Calculated properties

With r2SCAN ΔSCF on r2SCAN+rVV10 geometries, we obtain for a surface Co atom (bonded to 9 Co, and to Cl of the adsorbate; level with the adsorbate-free surface's top heavy atom; one of 2 alike) beside reacted ClF3 (split into Cl (on Co) and 3 × F (on Co)) on bare Co(0001) (coverage 1.19 per nm²) (remark: its lab check passed, but had no case like this; its calibration, in a metal, may not carry over; other products may be lower; about the mean of a spin-split line) an E_B(Co 2p3/2) (E_F = 0, calibrated to one experimental line) of 778.22 eV.

Calculations on a surface Co atom (bonded to 7 Si, and to S of the adsorbate; 0.2 Å below the adsorbate-free surface's top heavy atom) beside intact adsorbed SOCl2 on CoSi₂(111) (bare, Si-Co-Si termination) (surface coverage 0.91 nm⁻²) with PBEsol ΔSCF on r2SCAN+rVV10 geometries (remark: its lab check passed, but had no case like this; its calibration, in a metal, may not carry over; at best metastable, as a reacted form is lower) yield an E_B(Co 2p3/2) (E_F = 0, calibrated to one experimental line) of 778.70 eV.